hafnium zirconium oxide (HfZr3O) in Pm-3m by r²SCAN (remark: metallic, and in good metals electrons carry most of the heat) => electronic thermal conductivity by Wiedemann Franz at 300 K 32 W/(m K), bulk over shear modulus 1.85, longitudinal sound speed 5.28 km/s, transverse sound speed 2.95 km/s, mean sound speed 3.29 km/s, Debye temperature 369 K, minimum lattice thermal conductivity 0.89 W/(m K)
lead iron fluoride (Pb7Fe7F34) in P-1 by r²SCAN+U => formation energy -2.6 eV per atom
LiGdC2O6 in C2/c, 155Gd Mössbauer spectrum by r²SCAN => isomer shift against a source in SmPd3 (Gd) 0.65 mm/s, quadrupole coupling (Gd) 3.37 mm/s, field gradient Vzz (Gd) 7.65 ×10²¹ V/m², field gradient's asymmetry (Gd) 0.90
Mg-Ni-In compound MgNi3In2 in P6/mmm by r²SCAN => permittivity at 633 nm (ε1) -6.6, permittivity at 633 nm (ε2) 10